DFT results

[PET-OMat-S (machine-learned potential)] rock-salt MgS in Fm-3m, +0.75% biaxial strain in the (111) plane: energy relative to the unstrained cell = 0.985 meV/atom, mean in-plane stress, positive in tension = 1.173 GPa
[MACE-MPA-0 (machine-learned potential)] Nb₂TiVO₈ in Cm, #8, uniaxial strain ε = -1.5% along [010]: energy relative to the unstrained cell = 1.511 meV/atom, uniaxial stress, positive in tension = -2.380 GPa
[GFN1-xTB (tight binding)] In₂PAs in P4̄m2, #115, (001) in-plane biaxial strain of -1.2%: energy relative to the unstrained cell = 1.581 meV/atom, mean in-plane stress, positive in tension = -0.759 GPa
[Tersoff (force field)] GeSi3 in Pmn21, -0.75% biaxial strain in the (001) plane: energy relative to the unstrained cell = 1.101 meV/atom, mean in-plane stress, positive in tension = -1.132 GPa
[PBE+D3(BJ)] Sb₂S₃ in R3̄m, #166, (0001) in-plane biaxial strain of -2.4%: energy relative to the unstrained cell = 9.730 meV/atom, mean in-plane stress, positive in tension = -2.806 GPa
[PET-OMAD-S (machine-learned potential)] Hf₂CN in C2, #5, (001) in-plane biaxial strain of +2.25%: energy relative to the unstrained cell = 17.25 meV/atom, mean in-plane stress, positive in tension = 10.21 GPa
[DFT (PBEsol)] O3-NaRhO₂ in R3̄m, #166, (0001) in-plane biaxial strain of -1.5%: energy relative to the unstrained cell = 4.891 meV/atom, mean in-plane stress, positive in tension = -4.688 GPa
[SevenNet-0 (machine-learned potential)] ZrSnGe4Si2O16 in Cm, -1.6% uniaxial strain along [001]: energy relative to the unstrained cell = 2.180 meV/atom, uniaxial stress, positive in tension = -4.321 GPa
[GFN1-xTB (tight binding)] W₂MoS₃Se₃ in Cm, #8, (001) in-plane biaxial strain of +0.8%: energy relative to the unstrained cell = 0.935 meV/atom, mean in-plane stress, positive in tension = 1.018 GPa
[rigid-ion Morse (force field)] NiZn5O6 in P3m1, +2% biaxial strain in the (0001) plane: energy relative to the unstrained cell = 4.609 meV/atom, mean in-plane stress, positive in tension = 2.922 GPa
[PBE+D3(BJ)] tetradymite-type Sb₂SeTe₂, uniaxial strain ε = +0.75% along [112̄0]: energy relative to the unstrained cell = 0.288 meV/atom, uniaxial stress, positive in tension = 0.424 GPa
[PET-OMat-S (machine-learned potential)] 10H-SiC in P3m1, #156, uniaxial strain ε = -3.6% along [0001]: energy relative to the unstrained cell = 23.22 meV/atom, uniaxial stress, positive in tension = -19.82 GPa